Relaxed structures from a DFT study of CO2 adsorbed on Si-terminated tetragonal WSi2(112) precovered with 9.6 CO per nm²

They can include metastable forms and reference structures, such as a clean host or a free molecule. Learned potentials proposed many of the starting structures, and made any amorphous part.

A slab (C13O14Si60W24), relaxed in rev-vdW-DF2 with the first 48 atoms held:
111
Lattice="12.8777 0 0 -3.2607 9.6582 0 0 0 25" pbc="T T F"
Si 3.079 3.092 6
Si 9.518 3.092 6
Si -0.154 6.311 6
Si 6.285 6.311 6
Si 3.051 9.531 6
Si 9.49 9.531 6
Si 5.51 2.3 6.67
Si 11.949 2.3 6.67
Si 2.276 5.519 6.67
Si 8.715 5.519 6.67
Si -0.957 8.739 6.67
Si 5.482 8.739 6.67
W 1.479 1.485 7.322
W 7.918 1.485 7.322
W 4.685 4.705 7.322
W 11.124 4.705 7.322
W 1.451 7.924 7.322
W 7.89 7.924 7.322
Si 3.887 0.671 7.973
Si 10.326 0.671 7.973
Si 0.654 3.89 7.973
Si 7.093 3.89 7.973
Si 3.86 7.109 7.973
Si 10.299 7.109 7.973
Si 3.085 3.098 8.643
Si 9.524 3.098 8.643
Si -0.148 6.317 8.643
Si 6.29 6.317 8.643
Si 3.057 9.537 8.643
Si 9.496 9.537 8.643
W 5.493 2.283 9.294
W 11.932 2.283 9.294
W 2.26 5.503 9.294
W 8.699 5.503 9.294
W -0.973 8.722 9.294
W 5.465 8.722 9.294
Si 1.462 1.468 9.946
Si 7.901 1.468 9.946
Si 4.668 4.688 9.946
Si 11.107 4.688 9.946
Si 1.435 7.907 9.946
Si 7.874 7.907 9.946
Si 3.893 0.676 10.616
Si 10.332 0.676 10.616
Si 0.66 3.896 10.616
Si 7.099 3.896 10.616
Si 3.866 7.115 10.616
Si 10.304 7.115 10.616
W 3.085 3.097 11.294
W 9.517 3.063 11.316
W -0.18 6.3 11.317
W 6.281 6.33 11.276
W 3.053 9.512 11.321
W 9.472 9.505 11.325
Si 11.933 2.269 11.916
Si 2.264 5.479 11.919
Si -1.005 8.726 11.863
Si 5.479 8.696 11.935
Si 5.488 2.291 12.025
Si 8.652 5.515 11.97
Si 4.742 4.749 12.482
Si 7.877 1.491 12.645
Si 7.889 7.909 12.645
Si 1.443 1.438 12.672
Si 11.127 4.661 12.697
Si 1.463 7.891 12.652
W 3.867 0.674 13.246
W 0.685 3.883 13.241
W 7.117 3.95 13.277
W 10.348 0.68 13.376
W 3.885 7.15 13.364
W 10.285 7.108 13.393
Si 3.068 3.003 13.797
Si 9.481 3.013 13.848
Si -0.139 6.271 13.864
Si 2.936 9.595 13.875
Si 9.432 9.382 14.15
Si 2.16 5.616 14.506
Si -0.685 8.597 14.453
Si -0.436 2.087 14.594
Si 5.544 8.717 14.582
Si 8.645 5.444 14.677
Si 5.476 5.473 14.663
C 4.308 1.204 15.129
C 6.979 3.299 15.179
C 3.309 4.198 15.235
C 10.453 6.745 15.344
C 3.564 7.253 15.34
C 10.166 1.012 15.362
C 9.853 4.135 15.419
C 7.468 0.109 15.479
C 6.636 6.632 15.707
Si 1.493 3.622 15.787
O 4.497 4.601 15.813
O 6.376 7.886 15.911
O 7.826 6.238 16.045
C 9.093 9.05 16.046
O 4.498 1.474 16.247
O 6.978 3.083 16.319
C 1.183 5.538 16.302
C -0.74 8.844 16.294
O 10.576 3.954 16.362
O 10.033 1.16 16.511
C 0.246 2.228 16.459
O -2.212 6.645 16.493
O 3.465 7.326 16.506
O 7.23 0.484 16.58
O 0.751 6.212 17.169
O 8.999 8.856 17.166
O -0.643 9.136 17.402
O -0.02 1.866 17.564

A slab (C13O14Si60W24), relaxed in rev-vdW-DF2 with the first 48 atoms held:
111
Lattice="12.8777 0 0 -3.2607 9.6582 0 0 0 25" pbc="T T F"
Si 3.079 3.092 6
Si 9.518 3.092 6
Si -0.154 6.311 6
Si 6.285 6.311 6
Si 3.051 9.531 6
Si 9.49 9.531 6
Si 5.51 2.3 6.67
Si 11.949 2.3 6.67
Si 2.276 5.519 6.67
Si 8.715 5.519 6.67
Si -0.957 8.739 6.67
Si 5.482 8.739 6.67
W 1.479 1.485 7.322
W 7.918 1.485 7.322
W 4.685 4.705 7.322
W 11.124 4.705 7.322
W 1.451 7.924 7.322
W 7.89 7.924 7.322
Si 3.887 0.671 7.973
Si 10.326 0.671 7.973
Si 0.654 3.89 7.973
Si 7.093 3.89 7.973
Si 3.86 7.109 7.973
Si 10.299 7.109 7.973
Si 3.085 3.098 8.643
Si 9.524 3.098 8.643
Si -0.148 6.317 8.643
Si 6.29 6.317 8.643
Si 3.057 9.537 8.643
Si 9.496 9.537 8.643
W 5.493 2.283 9.294
W 11.932 2.283 9.294
W 2.26 5.503 9.294
W 8.699 5.503 9.294
W -0.973 8.722 9.294
W 5.465 8.722 9.294
Si 1.462 1.468 9.946
Si 7.901 1.468 9.946
Si 4.668 4.688 9.946
Si 11.107 4.688 9.946
Si 1.435 7.907 9.946
Si 7.874 7.907 9.946
Si 3.893 0.676 10.616
Si 10.332 0.676 10.616
Si 0.66 3.896 10.616
Si 7.099 3.896 10.616
Si 3.866 7.115 10.616
Si 10.304 7.115 10.616
W 3.056 3.118 11.32
W 9.499 3.103 11.333
W -0.165 6.289 11.326
W 6.277 6.266 11.311
W 3.059 9.528 11.286
W 9.482 9.503 11.294
Si 5.522 2.261 11.942
Si 2.246 5.541 11.854
Si 8.708 5.482 11.932
Si -0.981 8.728 11.928
Si 11.958 2.296 11.96
Si 5.452 8.745 11.999
Si 4.691 4.674 12.61
Si 7.83 7.929 12.591
Si 1.427 1.434 12.707
Si 7.927 1.427 12.702
Si 11.132 4.712 12.691
Si 1.429 7.94 12.661
W 3.889 0.698 13.123
W 10.403 0.727 13.197
W 3.846 7.139 13.21
W 10.375 7.13 13.346
W 0.69 3.971 13.383
W 7.108 3.822 13.47
Si 2.998 2.942 13.869
Si 9.613 3.062 13.875
Si -0.089 6.356 13.888
Si 6.125 6.49 13.919
Si 2.968 9.471 13.865
Si 9.311 9.302 13.955
Si 2.828 5.246 14.422
Si 8.352 6.039 14.496
Si -0.699 2.094 14.655
Si 5.242 2.302 14.708
Si -0.798 9.098 14.741
C 9.87 0.239 15.091
C 4.13 7.699 15.12
C 0.4 0.711 15.231
C 7.649 3.062 15.246
C -2.259 6.706 15.296
C 0.521 4.045 15.388
C 0.318 7.7 15.485
C 5.988 0.777 15.619
C 10.817 3.148 15.577
Si 6.017 4.944 15.682
O 1.57 0.438 15.861
O 9.628 0.008 16.195
O 7.951 2.595 16.282
C 4.963 3.388 16.322
C 2.943 5.335 16.309
O 4.3 7.868 16.262
C 7.695 5.71 16.384
O -2.094 6.476 16.429
O 1.041 7.472 16.399
O 0.482 4.116 16.553
O 5.911 0.312 16.712
O 10.533 3.502 16.67
O 4.543 3.096 17.405
O 2.946 5.44 17.447
O 8.144 5.875 17.471
O 8.867 8.819 17.614
C 9.691 8.524 18.394
O -2.364 8.235 19.168

A slab (C13O14Si60W24), relaxed in rev-vdW-DF2 with the first 48 atoms held:
111
Lattice="12.8777 0 0 -3.2607 9.6582 0 0 0 25" pbc="T T F"
Si 3.079 3.092 6
Si 9.518 3.092 6
Si -0.154 6.311 6
Si 6.285 6.311 6
Si 3.051 9.531 6
Si 9.49 9.531 6
Si 5.51 2.3 6.67
Si 11.949 2.3 6.67
Si 2.276 5.519 6.67
Si 8.715 5.519 6.67
Si -0.957 8.739 6.67
Si 5.482 8.739 6.67
W 1.479 1.485 7.322
W 7.918 1.485 7.322
W 4.685 4.705 7.322
W 11.124 4.705 7.322
W 1.451 7.924 7.322
W 7.89 7.924 7.322
Si 3.887 0.671 7.973
Si 10.326 0.671 7.973
Si 0.654 3.89 7.973
Si 7.093 3.89 7.973
Si 3.86 7.109 7.973
Si 10.299 7.109 7.973
Si 3.085 3.098 8.643
Si 9.524 3.098 8.643
Si -0.148 6.317 8.643
Si 6.29 6.317 8.643
Si 3.057 9.537 8.643
Si 9.496 9.537 8.643
W 5.493 2.283 9.294
W 11.932 2.283 9.294
W 2.26 5.503 9.294
W 8.699 5.503 9.294
W -0.973 8.722 9.294
W 5.465 8.722 9.294
Si 1.462 1.468 9.946
Si 7.901 1.468 9.946
Si 4.668 4.688 9.946
Si 11.107 4.688 9.946
Si 1.435 7.907 9.946
Si 7.874 7.907 9.946
Si 3.893 0.676 10.616
Si 10.332 0.676 10.616
Si 0.66 3.896 10.616
Si 7.099 3.896 10.616
Si 3.866 7.115 10.616
Si 10.304 7.115 10.616
W 3.096 3.105 11.298
W 9.501 3.063 11.333
W -0.172 6.304 11.344
W 6.285 6.313 11.304
W 3.016 9.511 11.319
W 9.495 9.534 11.312
Si 5.399 8.806 11.845
Si 5.502 2.275 11.895
Si 8.713 5.441 11.937
Si 2.26 5.5 11.853
Si 11.962 2.273 11.959
Si -0.982 8.745 11.955
Si 8.046 7.83 12.355
Si 4.725 4.71 12.575
Si 7.902 1.464 12.745
Si 11.102 4.694 12.715
Si 1.458 7.919 12.704
Si 1.388 1.393 12.964
W 3.928 0.654 13.347
W 10.328 0.655 13.256
W 3.919 7.06 13.314
W 10.325 7.116 13.349
W 7.125 3.91 13.366
W 0.633 3.972 13.366
Si 2.998 3.095 13.835
Si 6.269 7.655 13.844
Si 9.609 3.105 13.921
Si 3.106 9.645 13.886
Si -0.026 6.333 13.965
Si 9.167 9.195 14.008
Si 5.239 2.605 14.494
Si 2.411 5.497 14.482
Si 8.004 6.082 14.499
Si 12.113 2.11 14.632
Si -1.007 8.861 14.738
C 0.546 0.813 14.857
Si 5.509 5.351 14.98
C 9.633 0.452 15.137
C 3.745 7.969 15.147
C 7.591 3.248 15.214
C 10.395 6.364 15.207
C 4.26 0.491 15.348
C 0.386 3.924 15.356
C -0.022 7.489 15.643
C 10.719 2.972 15.682
O 1.5 0.369 15.765
C 4.92 3.688 16.063
O 9.259 0.35 16.23
C 7.066 6.016 16.212
O 7.744 2.927 16.328
C 2.575 5.507 16.33
O 10.469 5.988 16.312
O 3.785 8.136 16.315
O 4.454 0.41 16.497
O 0.414 3.992 16.53
O 0.403 7.229 16.727
O 10.443 3.155 16.815
O 8.649 8.743 16.902
O 4.639 3.545 17.209
O 7.13 6.232 17.373
O 2.764 5.625 17.454
C 9.384 8.6 17.807
O -2.767 8.456 18.705

A slab (C13O14Si60W24), relaxed in rev-vdW-DF2 with the first 48 atoms held:
111
Lattice="12.8777 0 0 -3.2607 9.6582 0 0 0 25" pbc="T T F"
Si 3.079 3.092 6
Si 9.518 3.092 6
Si -0.154 6.311 6
Si 6.285 6.311 6
Si 3.051 9.531 6
Si 9.49 9.531 6
Si 5.51 2.3 6.67
Si 11.949 2.3 6.67
Si 2.276 5.519 6.67
Si 8.715 5.519 6.67
Si -0.957 8.739 6.67
Si 5.482 8.739 6.67
W 1.479 1.485 7.322
W 7.918 1.485 7.322
W 4.685 4.705 7.322
W 11.124 4.705 7.322
W 1.451 7.924 7.322
W 7.89 7.924 7.322
Si 3.887 0.671 7.973
Si 10.326 0.671 7.973
Si 0.654 3.89 7.973
Si 7.093 3.89 7.973
Si 3.86 7.109 7.973
Si 10.299 7.109 7.973
Si 3.085 3.098 8.643
Si 9.524 3.098 8.643
Si -0.148 6.317 8.643
Si 6.29 6.317 8.643
Si 3.057 9.537 8.643
Si 9.496 9.537 8.643
W 5.493 2.283 9.294
W 11.932 2.283 9.294
W 2.26 5.503 9.294
W 8.699 5.503 9.294
W -0.973 8.722 9.294
W 5.465 8.722 9.294
Si 1.462 1.468 9.946
Si 7.901 1.468 9.946
Si 4.668 4.688 9.946
Si 11.107 4.688 9.946
Si 1.435 7.907 9.946
Si 7.874 7.907 9.946
Si 3.893 0.676 10.616
Si 10.332 0.676 10.616
Si 0.66 3.896 10.616
Si 7.099 3.896 10.616
Si 3.866 7.115 10.616
Si 10.304 7.115 10.616
W 3.086 3.096 11.296
W 9.502 3.069 11.331
W -0.187 6.332 11.324
W 6.282 6.31 11.285
W 3.05 9.507 11.325
W 9.485 9.516 11.363
Si 2.17 5.599 11.824
Si 5.507 2.238 11.91
Si 11.946 2.265 11.895
Si 8.697 5.504 11.922
Si -0.983 8.723 11.947
Si 5.479 8.721 11.925
Si 4.813 4.689 12.416
Si 1.526 1.539 12.691
Si 7.88 1.453 12.697
Si 11.125 4.673 12.668
Si 1.435 7.922 12.695
Si 7.846 7.869 12.816
W 0.633 3.901 13.203
W 3.917 0.706 13.312
W 7.11 3.915 13.319
W 3.892 7.124 13.292
W 10.326 0.7 13.42
W 10.311 7.077 13.352
Si 9.514 3.031 13.852
Si 2.953 4.68 13.854
Si -0.134 6.18 13.93
Si 6.177 6.199 13.94
Si 2.948 9.515 13.899
Si 9.423 9.418 14.181
Si 4.644 2.97 14.306
Si -0.58 2.193 14.528
Si -1.055 8.945 14.496
Si 8.696 5.533 14.691
Si 5.529 8.728 14.681
C 4.047 0.71 15.314
C 7.067 3.377 15.262
C 3.545 6.846 15.256
C 10.552 6.8 15.316
C 10.064 1.004 15.394
C 9.837 4.187 15.432
C 0.151 7.654 15.372
C 7.36 0.011 15.541
Si 1.711 3.315 15.527
C 6.809 6.827 15.569
O 6.353 7.959 16.048
C 3.901 3.374 16.122
O 7.933 6.345 16.057
C 9.158 9.082 16.101
C 0.082 2.26 16.343
O 7.117 3.16 16.403
O 10.532 3.989 16.391
O 3.472 6.712 16.407
O 0.801 7.543 16.358
O 4.136 0.678 16.478
O 9.934 1.19 16.538
O -2.124 6.712 16.47
O 7.057 0.353 16.642
C 1.319 4.603 16.86
O 4.282 3.879 17.121
O 9.047 8.936 17.225
O -0.161 2.012 17.478
O 1.063 5.058 17.875

A slab (C13O14Si60W24), relaxed in rev-vdW-DF2 with the first 48 atoms held:
111
Lattice="12.8777 0 0 -3.2607 9.6582 0 0 0 25" pbc="T T F"
Si 3.079 3.092 6
Si 9.518 3.092 6
Si -0.154 6.311 6
Si 6.285 6.311 6
Si 3.051 9.531 6
Si 9.49 9.531 6
Si 5.51 2.3 6.67
Si 11.949 2.3 6.67
Si 2.276 5.519 6.67
Si 8.715 5.519 6.67
Si -0.957 8.739 6.67
Si 5.482 8.739 6.67
W 1.479 1.485 7.322
W 7.918 1.485 7.322
W 4.685 4.705 7.322
W 11.124 4.705 7.322
W 1.451 7.924 7.322
W 7.89 7.924 7.322
Si 3.887 0.671 7.973
Si 10.326 0.671 7.973
Si 0.654 3.89 7.973
Si 7.093 3.89 7.973
Si 3.86 7.109 7.973
Si 10.299 7.109 7.973
Si 3.085 3.098 8.643
Si 9.524 3.098 8.643
Si -0.148 6.317 8.643
Si 6.29 6.317 8.643
Si 3.057 9.537 8.643
Si 9.496 9.537 8.643
W 5.493 2.283 9.294
W 11.932 2.283 9.294
W 2.26 5.503 9.294
W 8.699 5.503 9.294
W -0.973 8.722 9.294
W 5.465 8.722 9.294
Si 1.462 1.468 9.946
Si 7.901 1.468 9.946
Si 4.668 4.688 9.946
Si 11.107 4.688 9.946
Si 1.435 7.907 9.946
Si 7.874 7.907 9.946
Si 3.893 0.676 10.616
Si 10.332 0.676 10.616
Si 0.66 3.896 10.616
Si 7.099 3.896 10.616
Si 3.866 7.115 10.616
Si 10.304 7.115 10.616
W 3.079 3.1 11.321
W 9.52 3.069 11.326
W -0.171 6.305 11.348
W 6.314 6.3 11.292
W 9.486 9.532 11.31
W 3.016 9.528 11.361
Si 8.793 5.449 11.844
Si 5.468 2.289 11.914
Si 2.266 5.516 11.874
Si 11.966 2.286 11.956
Si -0.997 8.737 11.965
Si 5.393 8.726 11.954
Si 7.787 8.066 12.353
Si 4.728 4.729 12.552
Si 7.904 1.489 12.674
Si 11.121 4.702 12.727
Si 1.468 7.899 12.712
Si 1.386 1.403 12.959
W 3.918 7.051 13.245
W 3.883 0.636 13.339
W 10.294 0.716 13.282
W 7.107 3.926 13.267
W 10.262 7.122 13.304
W 0.67 3.956 13.385
Si 7.625 6.278 13.84
Si 3.112 3.058 13.857
Si 9.556 3.15 13.907
Si -0.137 6.283 13.944
Si 6.292 0.196 13.989
Si 9.13 9.207 13.985
Si 2.525 5.475 14.533
Si 5.988 7.902 14.53
Si 12.09 2.118 14.617
Si 5.512 2.456 14.571
Si -1.062 8.832 14.725
C 0.498 0.798 14.873
Si 5.161 5.429 14.942
C 3.375 8.235 14.965
C 9.482 0.732 15.13
C 7.659 3.795 15.206
C 10.063 6.469 15.192
C 4.089 0.428 15.345
C 0.635 3.75 15.382
C -0.149 7.414 15.628
C 10.785 3.11 15.656
O 1.442 0.331 15.767
C 4.921 3.666 16.035
O 9.014 0.812 16.197
C 5.894 6.934 16.225
O 3.213 8.039 16.155
O 9.951 6.163 16.308
O 7.836 3.824 16.362
C 2.576 5.68 16.408
O 4.286 0.377 16.496
O 0.699 3.675 16.549
O 0.129 7.069 16.737
O 10.56 3.424 16.768
O 8.385 8.87 16.869
O 4.585 3.516 17.163
O 6.15 6.919 17.379
O 2.639 5.587 17.549
C 8.712 8.511 17.939
O 9.04 8.159 18.998

A slab (C13O14Si60W24), relaxed in rev-vdW-DF2 with the first 48 atoms held:
111
Lattice="12.8777 0 0 -3.2607 9.6582 0 0 0 25" pbc="T T F"
Si 3.079 3.092 6
Si 9.518 3.092 6
Si -0.154 6.311 6
Si 6.285 6.311 6
Si 3.051 9.531 6
Si 9.49 9.531 6
Si 5.51 2.3 6.67
Si 11.949 2.3 6.67
Si 2.276 5.519 6.67
Si 8.715 5.519 6.67
Si -0.957 8.739 6.67
Si 5.482 8.739 6.67
W 1.479 1.485 7.322
W 7.918 1.485 7.322
W 4.685 4.705 7.322
W 11.124 4.705 7.322
W 1.451 7.924 7.322
W 7.89 7.924 7.322
Si 3.887 0.671 7.973
Si 10.326 0.671 7.973
Si 0.654 3.89 7.973
Si 7.093 3.89 7.973
Si 3.86 7.109 7.973
Si 10.299 7.109 7.973
Si 3.085 3.098 8.643
Si 9.524 3.098 8.643
Si -0.148 6.317 8.643
Si 6.29 6.317 8.643
Si 3.057 9.537 8.643
Si 9.496 9.537 8.643
W 5.493 2.283 9.294
W 11.932 2.283 9.294
W 2.26 5.503 9.294
W 8.699 5.503 9.294
W -0.973 8.722 9.294
W 5.465 8.722 9.294
Si 1.462 1.468 9.946
Si 7.901 1.468 9.946
Si 4.668 4.688 9.946
Si 11.107 4.688 9.946
Si 1.435 7.907 9.946
Si 7.874 7.907 9.946
Si 3.893 0.676 10.616
Si 10.332 0.676 10.616
Si 0.66 3.896 10.616
Si 7.099 3.896 10.616
Si 3.866 7.115 10.616
Si 10.304 7.115 10.616
W 3.067 3.047 11.334
W 9.515 3.075 11.316
W -0.139 6.282 11.303
W 6.254 6.332 11.329
W 3.028 9.505 11.317
W 9.47 9.558 11.298
Si 5.517 2.29 11.904
Si 11.935 2.312 11.877
Si 2.304 5.48 11.9
Si 8.719 5.531 11.932
Si -0.994 8.735 11.888
Si 5.474 8.758 11.922
Si 1.388 7.867 12.537
Si 7.906 7.924 12.643
Si 1.45 1.491 12.699
Si 11.075 4.707 12.669
Si 7.888 1.413 12.876
Si 4.628 4.591 12.858
W 10.348 7.159 13.143
W 0.687 3.988 13.344
W 7.111 3.969 13.251
W 3.851 0.663 13.416
W 10.455 0.712 13.364
W 3.943 7.111 13.359
Si 9.457 3.136 13.904
Si 6.355 6.29 13.894
Si -0.204 6.397 13.881
Si 2.77 9.199 13.864
Si 9.556 9.502 13.929
Si 3.044 2.992 14.069
Si 5.817 2.197 14.534
Si 12.022 2.39 14.567
Si 2.43 5.478 14.6
Si -1.108 8.687 14.557
C 7.052 0.797 14.694
Si 5.529 8.903 14.666
Si 8.6 5.31 14.838
C 9.833 6.595 15.102
C 0.461 4.166 15.336
C 10.548 0.603 15.377
C 3.987 0.66 15.434
C 6.883 3.894 15.436
C 1.238 6.748 15.417
C 4.03 7.014 15.368
C 0.369 1.284 15.55
C 6.628 7.581 15.535
C 10.698 3.305 15.641
O 7.939 0.341 15.675
C 3.164 4.081 15.78
O 6.019 3.113 16.036
O 7.687 4.607 16.189
O 10.243 7.056 16.28
O 1.199 1.398 16.381
O 1.164 7.425 16.386
C -1.628 8.159 16.361
O 10.661 0.558 16.54
O 0.376 4.289 16.497
O 4.064 6.979 16.536
O 7.223 7.418 16.548
O 4.155 0.708 16.582
O 10.462 3.684 16.733
O 3.555 3.964 16.89
O -1.33 8.519 17.451

A slab (C12O12Si60W24), relaxed in rev-vdW-DF2 with the first 48 atoms held:
108
Lattice="12.8777 0 0 -3.2607 9.6582 0 0 0 25" pbc="T T F"
Si 3.079 3.092 6
Si 9.518 3.092 6
Si -0.154 6.311 6
Si 6.285 6.311 6
Si 3.051 9.531 6
Si 9.49 9.531 6
Si 5.51 2.3 6.67
Si 11.949 2.3 6.67
Si 2.276 5.519 6.67
Si 8.715 5.519 6.67
Si -0.957 8.739 6.67
Si 5.482 8.739 6.67
W 1.479 1.485 7.322
W 7.918 1.485 7.322
W 4.685 4.705 7.322
W 11.124 4.705 7.322
W 1.451 7.924 7.322
W 7.89 7.924 7.322
Si 3.887 0.671 7.973
Si 10.326 0.671 7.973
Si 0.654 3.89 7.973
Si 7.093 3.89 7.973
Si 3.86 7.109 7.973
Si 10.299 7.109 7.973
Si 3.085 3.098 8.643
Si 9.524 3.098 8.643
Si -0.148 6.317 8.643
Si 6.29 6.317 8.643
Si 3.057 9.537 8.643
Si 9.496 9.537 8.643
W 5.493 2.283 9.294
W 11.932 2.283 9.294
W 2.26 5.503 9.294
W 8.699 5.503 9.294
W -0.973 8.722 9.294
W 5.465 8.722 9.294
Si 1.462 1.468 9.946
Si 7.901 1.468 9.946
Si 4.668 4.688 9.946
Si 11.107 4.688 9.946
Si 1.435 7.907 9.946
Si 7.874 7.907 9.946
Si 3.893 0.676 10.616
Si 10.332 0.676 10.616
Si 0.66 3.896 10.616
Si 7.099 3.896 10.616
Si 3.866 7.115 10.616
Si 10.304 7.115 10.616
W 3.061 3.079 11.32
W 9.526 3.065 11.313
W -0.149 6.291 11.324
W 6.27 6.295 11.293
W 3.018 9.512 11.334
W 9.468 9.528 11.287
Si 5.508 2.279 11.886
Si 11.946 2.293 11.948
Si 2.271 5.514 11.899
Si -0.971 8.733 11.936
Si 5.439 8.735 11.914
Si 8.73 5.498 12.002
Si 7.894 7.876 12.541
Si 4.662 4.71 12.639
Si 1.415 1.449 12.716
Si 7.921 1.463 12.7
Si 11.134 4.747 12.653
Si 1.417 7.917 12.721
W 7.156 3.875 13.217
W 10.339 7.193 13.235
W 10.322 0.718 13.291
W 3.952 7.095 13.298
W 3.876 0.694 13.354
W 0.702 3.949 13.383
Si 2.995 3.059 13.835
Si 9.581 3.198 13.839
Si 6.475 6.142 13.849
Si 6.29 0.193 13.867
Si 9.243 9.311 13.952
Si -0.305 6.26 14.061
Si 5.232 2.947 14.536
Si 2.046 6.001 14.503
Si 6.007 8.299 14.512
Si 12.155 2.097 14.65
Si -1.061 8.914 14.73
C 3.426 8.37 15.003
C 9.609 6.697 15.054
C 9.637 0.942 15.172
C 7.704 3.87 15.157
C 0.266 0.655 15.313
C 4.156 0.621 15.362
C 0.848 3.722 15.389
C 10.92 3.376 15.485
Si 4.652 5.933 15.577
C -0.345 7.436 15.815
O 1.448 0.36 15.889
O 9.197 6.522 16.121
C 4.948 3.981 16.191
O 3.19 8.318 16.195
O 9.255 1.101 16.266
O 7.881 3.908 16.31
C 5.842 7.405 16.318
C 2.783 5.889 16.363
O 4.328 0.594 16.512
O 0.938 3.588 16.541
O 10.798 4.015 16.469
O -0.335 7.15 16.962
O 4.817 3.705 17.342
O 6.275 7.614 17.399
O 2.414 5.705 17.472
